Simulation summary

We ran r²SCAN on tetragonal Ta3PdZn2 [No. 123] and found that its near-Fermi-level density of states (DOS, window half-width ≈ 0.2 eV) is 0.523 states/eV per atom.

When rhombohedral MoV2S6 [No. 148] (ε_[11-20] = +0.8%, uniaxial) is calculated with rVV10, the near-Fermi-level density of states (DOS, window half-width ≈ 0.2 eV) is 0.654 states/eV per atom, the strain energy per atom is 0.572 meV per atom and the uniaxial stress (tension positive) is 1.156 GPa.

When tetragonal ScW [No. 129] is calculated with HSE12s, the near-Fermi-level density of states (DOS, window half-width ≈ 0.2 eV) is 0.652 states/eV per atom and the mean Fermi velocity ⟨vF⟩ is 3.511 10⁵ m/s.

When rhombohedral Ta2MoN3 [No. 155] is calculated with TPSS, the near-Fermi-level density of states (DOS, window half-width ≈ 0.2 eV) is 0.405 states/eV per atom.

We ran TM on trigonal Ti3ZrC2As2 [No. 156] (using the Ti3TaC2As2 cell parameters) and found that its near-Fermi-level density of states (DOS, window half-width ≈ 0.2 eV) is 0.631 states/eV per atom.

When orthorhombic SrNiAuZn2 [No. 63] is calculated with vdW-DF3-opt1 (remark: doubtful), the near-Fermi-level density of states (DOS, window half-width ≈ 0.2 eV) is 0.524 states/eV per atom.

When rhombohedral ordered Pt3Te1.5Se0.5 [No. 146] is calculated with r²SCAN (remark: doubtful), the near-Fermi-level density of states (DOS, window half-width ≈ 0.2 eV) is 0.299 states/eV per atom.

We ran optB86b-vdW on hexagonal Zr3CoNi2Ga3 [No. 189] (using the Zr3CoNi2Al3 cell parameters) and found that its near-Fermi-level density of states (DOS, window half-width ≈ 0.2 eV) is 0.709 states/eV per atom.